Calculated properties

optB88-vdW//rev-vdW-DF2 predicts that the reaction RhCl(PF3)2* → Rh(PF3)2* + Cl* on Rh(111) precovered with 10.2 O per nm² (1.57 nm² cell) (remark: the same calculation in rev-vdW-DF2 missed its lab check on clean surfaces' barriers; the barrier may be too high, as the path starts above the reactants' lowest state) has an activation barrier relative to the adsorbed reactant of 0.83 eV, a TS energy vs. gas-phase reactant of -1.59 eV and a change in transition-state energy from the clean surface, with both energies relative to the gas of 1.75 eV.

optB88-vdW//rev-vdW-DF2 predicts that the reaction CN* → C* + N* on Al/Cu-terminated η2-CuAl(001) (axes b < c < a) (remark: the same calculation in rev-vdW-DF2 missed its lab check) has an activation barrier relative to the adsorbed reactant of 2.76 eV.

RPBE//rev-vdW-DF2 gives the dissociation of SiFN(CH3)2* into SiN(CH3)2* and F* on the Si-terminated HfSi(210) surface (lattice parameters b < c < a) an activation barrier relative to the adsorbed reactant of 0.68 eV.

rev-vdW-DF2 gives MoO2Cl2(a) → MoO2Cl(a) + Cl(a) on the Mo(321) surface with a preadsorbed silicon density of 5.4 atoms/nm² (slab cell with a surface area of 1.11 nm²) (remark: this method missed its lab check on clean surfaces' barriers; it may split as it lands; the barrier may be too high, as the path starts above the reactants' lowest state) an activation barrier relative to the adsorbed reactant of 0.59 eV.

r2SCAN+rVV10//rev-vdW-DF2 predicts that *BHN(C(CH3)(NCH3))(CH3) → *BN(C(CH3)(NCH3))(CH3) + *H over Ru(10-11) (remark: the same calculation in rev-vdW-DF2 missed its lab check) has an activation barrier relative to the adsorbed reactant of 0.06 eV.

optB88-vdW//rev-vdW-DF2 gives MoBr4(ads) → MoBr3(ads) + Br(ads) on Si-terminated Mo3Si(110) at an Br precoverage of 7.4 nm⁻² (slab cell with a surface area of 1.35 nm²) (remark: the same calculation in rev-vdW-DF2 missed its lab check on clean surfaces' barriers) an activation barrier relative to the adsorbed reactant of 2.49 eV and a TS energy vs. gas-phase reactant of 1.88 eV.

RPBE//rev-vdW-DF2 gives the dissociation of adsorbed Al(CH3)2Cl into adsorbed Al(CH3)Cl and CH3 on the Al/Sc-terminated Al3Sc(111) surface bearing 2.5 acetylacetonate (acac) per nm² (2.03 nm² cell, acac: acetylacetonate) (remark: the barrier may be too high, as the path starts above the reactants' lowest state) an activation barrier relative to the adsorbed reactant of 1.15 eV and a TS energy vs. gas-phase reactant of 0.34 eV.

r2SCAN+rVV10//rev-vdW-DF2 predicts that the reaction Al(EtCp)* → Al* + (EtCp)* on Al-terminated Ni2Al3(10-11) (remark: the same calculation in rev-vdW-DF2 missed its lab check; DFT didn't follow the whole path) has an activation barrier relative to the adsorbed reactant of 0.83 eV and a TS energy vs. gas-phase reactant of -1.30 eV.

optB88-vdW//rev-vdW-DF2 gives the reaction Ru(tmm)* → Ru* + tmm* on Al/Ru-terminated RuAl(110) (tmm: trimethylenemethane) (remark: the same calculation in rev-vdW-DF2 missed its lab check) an activation barrier relative to the adsorbed reactant of 0.81 eV.

RPBE//rev-vdW-DF2 gives the reaction COOH* → CO* + OH* on Ir(100) an activation barrier relative to the adsorbed reactant of 0.51 eV.

rev-vdW-DF2 predicts that the decomposition of SiHCl3* to SiCl3* + H* over silicon-terminated tetragonal MoSi2(112) with preadsorbed chlorine (8.1 atoms/nm²) (slab cell with a surface area of 1.24 nm²) (remark: this method missed its lab check on clean surfaces' barriers; the surface itself rearranges; the layer has a lower arrangement that the search missed; the layer rearranges into a higher form than its reference, and a lower one may exist; may include a further rebuilding of the surface) has an activation barrier relative to the adsorbed reactant of 2.31 eV.

r2SCAN+rVV10//rev-vdW-DF2 gives CHCHCHCHCCH(ads) → CHCCHCHCHC(ads) + H(ads) on the Cu(111) surface (remark: the same calculation in rev-vdW-DF2 missed its lab check) an activation barrier relative to the adsorbed reactant of 0.69 eV.

r2SCAN+rVV10//rev-vdW-DF2 gives the reaction Cu(hfac)2* → Cu(CF3C(O)CC(CF3)O)(hfac)* + H* on Al-terminated θ-CuAl2(001) precovered with 1.6 CH3CH(CH2)CH3 per nm² (1.83 nm² cell, hfac: hexafluoroacetylacetonate) (remark: the same calculation in rev-vdW-DF2 missed its lab check on clean surfaces' barriers; the surface itself rearranges; an adsorbed state may be short-lived; it may split as it lands; the layer has a lower arrangement that the search missed; the layer rearranges into a lower form than its reference) an activation barrier relative to the adsorbed reactant of 2.69 eV.

RPBE//rev-vdW-DF2 predicts that SiH3Cl* → SiH2Cl* + H* on Ru/Si-terminated RuSi(110) (CsCl-type) with 13.4 O per nm² already adsorbed (slab cell with a surface area of 0.97 nm²) (remark: the surface itself rearranges; the layer rearranges into a lower form than its reference; it may split as it lands; the layer has a lower arrangement that the search missed; counts from the reactant's rearranged layer; may include a further rebuilding of the surface; the reactant is unbound in this method, so this means little) has an activation barrier relative to the adsorbed reactant of 2.21 eV.

RPBE//rev-vdW-DF2 gives the reaction Ni(CH2CHCH)(Cp)* → Ni(Cp)* + CH2CHCH* on Ni/Si-terminated NiSi(010) (axes b < a < c) (remark: an adsorbate's ring lies on the surface, and has nearly left its metal) an activation barrier relative to the adsorbed reactant of 0.51 eV.

RPBE//rev-vdW-DF2 predicts that the reaction TiF4* → TiF3* + F* on Al-terminated γ-TiAl(110) precovered with 6.6 C2H5 per nm² (slab cell with a surface area of 1.37 nm²) (remark: the surface itself rearranges; the layer rearranges into a higher form than its reference, and a lower one may exist; may include a further rebuilding of the surface; the reactant is unbound in this method, so this means little) has an activation barrier relative to the adsorbed reactant of 0.05 eV.